First-principles data

When MoCl5 adsorbed on a full inhibitor layer of acetylacetone (enol) (bound by Hacac + OH* → C5H7O2* + H2O; 3.6 per nm²) on amorphous Al2O3 with 7.2 OH/nm² (in-plane cell area 1.11 nm², pressure of the gas 10 Pa) is calculated with transition-state theory on r2SCAN+rVV10 (remark: not checked against measurements; one patch of a glass that a learned potential made; the adsorbed precursor is ionized, so this holds only at about one per cell; the slab has a lower form; with estimated vibrations), the log10 of the equilibrium fractional coverage by the intact molecule at 400 °C, ignoring reactions is -6.7.
We ran transition-state theory on optB88-vdW//r2SCAN+rVV10 on CF3C2H4SH adsorbed on clean Mo(110) (in-plane cell area 1.12 nm², pressure of the gas 10 Pa) (remark: not checked against measurements) and found that its log10 of the equilibrium fractional coverage by the intact molecule at 250 °C, ignoring reactions is 0.0.
When tetrakis(ethylmethylamido)hafnium adsorbed on a full inhibitor layer of acetic acid (bound by AcOH + OH* → C2H3O2* + H2O; 3.4 per nm²), less one molecule per cell, on amorphous SiO2 with 4.1 OH/nm² (in-plane cell area 1.45 nm², pressure of the gas 10 Pa) is calculated with transition-state theory on r2SCAN+rVV10 (remark: not checked against measurements; one patch of a glass that a learned potential made; the slab has a lower form; with estimated vibrations), the log10 of the equilibrium fractional coverage by the intact molecule at 250 °C, ignoring reactions is -12.5.
We ran transition-state theory on r2SCAN+rVV10 on HfCl4 adsorbed on a full inhibitor layer of (dimethylamino)trimethylsilane (bound by SiMe3(NMe2) + H* → SiC3H9* + C2H7N; 3.9 per nm²) on amorphous Ta2O5 with 4.7 OH/nm² (in-plane cell area 1.27 nm², pressure of the gas 10 Pa) (remark: not checked against measurements; one patch of a glass that a learned potential made; the slab has a lower form; with estimated vibrations) and found that its log10 of the equilibrium fractional coverage by the intact molecule at 250 °C, ignoring reactions is -9.5.
We ran transition-state theory on rev-vdW-DF2//r2SCAN+rVV10 on tricarbonyl(trimethylenemethane)ruthenium adsorbed on a full inhibitor layer of acetylacetone (enol) (bound by Hacac + OH* → C5H7O2* + H2O; 2.8 per nm²) on Cu2O(100) with 5.6 bridging OH per nm² (a model of copper's native oxide) (1.43 nm² cell, gas at 10 Pa) (remark: not checked against measurements; with estimated vibrations) and found that its log10 of the equilibrium fractional coverage by the intact molecule at 250 °C, ignoring reactions is -11.1.
We ran transition-state theory on rev-vdW-DF2//r2SCAN+rVV10 on WCl5 adsorbed on a full inhibitor layer of (dimethylamino)trimethylsilane (bound by SiMe3(NMe2) → SiC5H14N* + ½ H2; 2.0 per nm²), less one molecule per cell, on bare W(110) (1.48 nm² cell, gas at 10 Pa) (remark: not checked against measurements; with estimated vibrations) and found that its log10 of the equilibrium fractional coverage by the intact molecule at 400 °C, ignoring reactions is 0.0.
We ran transition-state theory on optB88-vdW//r2SCAN+rVV10 on H2 adsorbed on AlN(0001), with NH2 on three in four of the top Al atoms and NH3 on the rest, carrying the product of N-H* + Mo(NtBu)2(NMe2)2 → N-Mo(NtBu)2(NMe2)* + HNMe2 (in-plane cell area 1.00 nm², pressure of the gas 10 Pa) (remark: not checked against measurements; the polar slab has an unscreened field; the precursor's own reaction is doubtful) and found that its log10 of the equilibrium fractional coverage by the intact molecule at 250 °C, ignoring reactions is -6.2.
When MoCl5 adsorbed on a full inhibitor layer of ethanol (bound by EtOH + OH* → C2H5O* + H2O; 5.9 per nm²), less one molecule per cell, on amorphous HfO2 with 6.7 OH/nm² (in-plane cell area 1.19 nm², pressure of the gas 10 Pa) is calculated with transition-state theory on HSE06-D3(BJ)//r2SCAN+rVV10 (remark: not checked against measurements; its electronic state is in doubt; one patch of a glass that a learned potential made; the adsorbed precursor has a lower state, perhaps behind a barrier; with estimated vibrations), the log10 of the equilibrium fractional coverage by the intact molecule at 400 °C, ignoring reactions is -7.8.
We ran transition-state theory on rev-vdW-DF2//r2SCAN+rVV10 on PH3 adsorbed on Si(110), with one H on each top Si atom (1.25 nm² cell, gas at 10 Pa) (remark: not checked against measurements) and found that its log10 of the equilibrium fractional coverage by the intact molecule at 250 °C, ignoring reactions is -8.4.
When tricarbonyl(trimethylenemethane)ruthenium adsorbed on a full inhibitor layer of bis(dimethylamino)dimethylsilane (bound by SiMe2(NMe2)2 → SiC6H17N2* + ½ H2; 1.2 per nm²) on bare Pt(111) (1.67 nm² cell, gas at 10 Pa) is calculated with transition-state theory on optB88-vdW//r2SCAN+rVV10 (remark: not checked against measurements; with estimated vibrations), the log10 of the equilibrium fractional coverage by the intact molecule at 250 °C, ignoring reactions is 0.0.
When bis(ethylcyclopentadienyl)ruthenium adsorbed on a full inhibitor layer of 1-hexyne (bound by BuCCH → C6H9* + ½ H2; 6.3 per nm²) on clean Ru(0001) (in-plane cell area 1.57 nm², pressure of the gas 10 Pa) is calculated with transition-state theory on optB88-vdW//r2SCAN+rVV10 (remark: not checked against measurements; with estimated vibrations), the log10 of the equilibrium fractional coverage by the intact molecule at 250 °C, ignoring reactions is -7.6.
We ran transition-state theory on optB88-vdW//r2SCAN+rVV10 on tricarbonyl(trimethylenemethane)ruthenium adsorbed on a full inhibitor layer of methanesulfonic acid (bound by MeSO3H → CH3SO3* + ½ H2; 5.4 per nm²), less one molecule per cell, on bare Cu(111) (1.48 nm² cell, gas at 10 Pa) (remark: not checked against measurements; the reference layer relaxed to a lower form; with estimated vibrations) and found that its log10 of the equilibrium fractional coverage by the intact molecule at 250 °C, ignoring reactions is -7.3.